Simulation summary

InGaZnO4 in the R3m structure with 11.1% Y occupancy of the Zn positions (dopant density 1.4×10²¹ cm⁻³) (ordered uncharged dopants in a crystal with separate gallium and zinc layers, r2SCAN-optimized lattice of the undoped material, spin-orbit effects ignored) was studied in LAK on r²SCAN geometries (remark: the same calculation in HSE06 missed its lab check), where its computed Eg(charged) − Eg(neutral) for the undoped host with as many extra electrons in jellium equals 0.017 eV, its upward shift of the absorption onset energy (pristine host, same electron density, uniform neutralising background) equals 1.343 eV, its optical effective mass for the same electron doping modelled by a uniform neutralising background instead of dopants equals 0.465 m₀ and its unscreened plasma energy Ep of the undoped host with an equal conduction-electron density on a uniform positive background equals 2.01 eV.